DFT results

compound & method & remark & energy difference ΔE with respect to the R32 phase [meV/atom] \\
\hline
ilmenite-type ZnSnO$_{3}$ & MACE-MPA-0 (machine-learned potential) & - & -7.20 \\
ilmenite-type CdSnO$_{3}$ & PBE+D3 & doubtful: it includes the strain energy of another functional's geometry & -43.05 \\